Computed values

copper molybdenum oxide CuMoO₄ (Cmcm) by HSE03 (remark: doubtful) => hole effective mass (harmonic mean over directions) 3.657 m0
strontium manganese nickel oxide Sr₃Mn₂NiO₉ (P3̄m1) by HSE06 (remark: doubtful: it includes the strain energy of another functional's geometry) => enthalpy of formation -1.99 eV atom⁻¹
lanthanum palladium oxide La₂PdO₂ (I4/mmm), (101) slab, thickness t = 11.3 Å by r2SCAN+D3(BJ)-ATM (remark: doubtful: the gap is so narrow that the bands may be crossed or inverted) => computed direct band gap 0.220 eV
calcium iron bismuth oxide CaFe₂BiO₆ (R3) by r2SCAN => unit-cell parameter a 5.460 Å, length of lattice vector c 13.36 Å
calcium rhodium phosphide CaRh₄P₃ (P4/mmm) by SCAN => density of states N(E) averaged over approximately E_F ± 0.4 eV 0.346 states/eV per atom
intermetallic IrPtNi₂Al₄ (100) surface (I4mm), thickness t = 8.1 Å by HSE06 => work function φ 5.00 eV
Ti3NbMn4 (Pmmm) by TM (remark: doubtful: it includes the strain energy of another functional's geometry) => enthalpy of formation -0.23 eV atom⁻¹
BeCu₂SiS₄ (I4̄2m), Co incorporated on the Cu sublattice, on 1 of 10 sublattice sites by PBEsol => net μ_spin per cell 2 Bohr magnetons, largest atomic spin magnetic moment 1.456 Bohr magnetons
ZrTi2N4 (Cmcm) by vdW-DF3-opt1 => density of states N(E) averaged over approximately E_F ± 0.4 eV 0.099 states/eV per atom
Ba₂HgPSb (P1̄) by WC => computed widest gap in the density of states around E_F 0.461 eV, computed energy separation between the highest filled and lowest empty states 0.461 eV
barium calcium telluride Ba₄CaTe₅ (R3̄m) by PET-OMat-S (machine-learned potential) => arithmetic mean of the Voigt and Reuss shear moduli 16.80 GPa, Young's modulus (Voigt–Reuss–Hill average) 42.33 GPa, single-crystal elastic constant C11 49.52 GPa, single-crystal elastic constant C12 16.51 GPa, single-crystal elastic constant C13 21.55 GPa, single-crystal elastic constant C33 46.32 GPa
Ta2TiC3 (Pmmm) by HSE06 => density of states N(E) averaged over approximately E_F ± 0.4 eV 0.260 states/eV per atom
intermetallic NbMo₂Pt₄Al₄ (Cm), neutral vacant Pt site (next to 2 Al, 2 Mo, 2 Nb and 6 Pt), 33-site supercell, all Δμ = 0 relative to the elemental phases by PBEsol => formation energy E_f 2.32 eV
hafnium palladium copper silicide HfPdCuSi₂ (I4̄m2), (100) slab, thickness t = 7.5 Å by HSE06 => computed energy gap 0.00 eV
vanadium gallium oxide VGaO₃ (Cmcm), (110) slab, thickness t = 9.0 Å by LDA+U (remark: not the ground state) => magnetization M 0.27 μ_B/atom
Ba2CaS3 (P-3m1), Na substituting for Ba, 1 in 8 by HSE06 => computed widest gap in the density of states around E_F 3.123 eV, computed energy separation between the highest filled and lowest empty states 0.000 eV
Ta8Ga2AlGeC4 (Imm2) by PBEsol => enthalpy of formation -0.56 eV atom⁻¹
intermetallic Sc₅Au₄In (101) surface (P4/mmm), thickness t = 6.6 Å by r2SCAN => work function φ 3.60 eV
CdHgMg4S4Se2 (Pm) by r2SCAN => shear sound speed (polycrystalline) 2.142 km s⁻¹, Θ_D (elastic) 246.2 K
In2SnMoO8 (Cmmm), (010) surface, 10.4 Å film by HSE06 => computed energy gap 2.34 eV
In2PAs (Pca21), (100) surface, 7.3 Å film by r2SCAN+SOC => IP 5.42 eV
lithium niobate-type MgTiO₃, Zr incorporated on the Ti sublattice, on 1 of 8 sublattice sites by HSE06 => computed widest gap in the density of states around E_F 5.083 eV, computed energy separation between the highest filled and lowest empty states 5.083 eV [experimental value: undoped MgTiO3 (geikielite, R-3): band gap 3.7 eV]
Ta₅As₂P₃ (P6̄m2), neutral vacant Ta site (site 3 of 3), 30-atom supercell by BEEF-vdW => density of states N(E) averaged over approximately E_F ± 0.4 eV 0.489 states/eV per atom
Al₃PAs₂ (100) surface (I4̄m2), thickness t = 7.9 Å by TASK => IP 5.86 eV
AgZn₂BO₄ (100) surface (I4̄2m), thickness t = 9.5 Å by HLE17 => IP 7.81 eV
intermetallic FeCoPt (110) surface (I4mm), thickness t = 3.8 Å by HSEsol => computed energy gap 0.00 eV
intermetallic Ca₄PtAu, (001)-oriented slab, ca. 11 Å thick, in the ordered crystal's own setting, outermost Ca sites occupied by Sr by HSE06 => computed energy gap 0.00 eV
calcium lanthanum nitride Ca₅LaN₄ (C2/m), (100) slab, thickness t = 22.7 Å by LDA => density of states N(E) averaged over approximately E_F ± 0.2 eV 0.309 states/eV per atom
Ca₄MgTeS₄ (Immm) by optB88-vdW (remark: doubtful: the cell and its end members may not have kept one structure) => mixing energy relative to Ca₄MgS₅ and Ca₄MgTe₅ in the Immm structure 45.43 meV atom⁻¹
intermetallic MgNb₂Ir₂ (P4/mbm) by PET-OMat-S (machine-learned potential) => B_0 184 GPa
Ir2CoAl4 (R-3m), (0001) surface, 13.3 Å film by r2SCAN => work function φ 4.51 eV
TiIrGe (P-6m2), neutral Ti vacancy, 36-atom cell, from the pure elements by r2SCAN => formation energy E_f 2.93 eV